Simulation summary

Within PBE0@PBE, a 2D form of tungsten(IV) oxide is found to have an ionization energy of 7.02 eV.

A 2D form of WMoS₂Te₂ (+4.8% biaxial strain in its plane) was studied in HSE06@PBE, where its ionization energy equals 5.22 eV.

Within HSE06@PBE, a sheet of Sb2SeTe2 (+3% uniaxial strain along a shortest lattice vector) is found to have an ionization energy of 5.28 eV.

A sheet of PbO was studied in rSCAN, where its ionization energy equals 5.08 eV.

A sheet of BN (-1.5% biaxial strain in its plane) was studied in HSE06@PBE, where its ionization energy equals 6.56 eV.

Within DFT-PBEsol, a 2D form of LiBiBr₄ (+1% biaxial strain in its plane) is found to have an ionization energy of 6.99 eV.

Within hybrid DFT (HSE06), a sheet of GaTeCl is found to have an ionization energy of 7.17 eV.

A 2D form of Pb₂SSe was studied in DFT-PBE (remark: doubtful), where its ionization energy equals 4.54 eV.

Within DFT-PBEsol, a 2D form of platinum(IV) selenide (+1.2% biaxial strain in its plane) is found to have an ionization energy of 5.72 eV.

Within PBE+D3, a 2D form of SnMgO₂ (-3% uniaxial strain along a shortest lattice vector) (remark: doubtful) is found to have an ionization energy of 3.40 eV.

Within DFT-PBE, a 2D form of Al₂S₂Se is found to have an ionization energy of 4.03 eV.

A 2D form of cadmium(II) fluoride (+2% biaxial strain in its plane) was studied in PW91, where its ionization energy equals 8.75 eV.

A 2D form of TiSnF₈ (-1% biaxial strain in its plane) was studied in DFT-PBEsol, where its ionization energy equals 10.39 eV.

A 2D form of Ga₄N₃Cl₃ (-2% uniaxial strain along a shortest lattice vector) was studied in HSE06@PBE (remark: doubtful), where its ionization energy equals 7.41 eV.

A 2D form of BiScSe₂Te was studied in DFT-PBE, where its ionization energy equals 5.92 eV.

A 2D form of HfPt₂SSe₅ (-1% uniaxial strain along a shortest lattice vector) was studied in DFT-PBE (remark: doubtful), where its ionization energy equals 5.43 eV.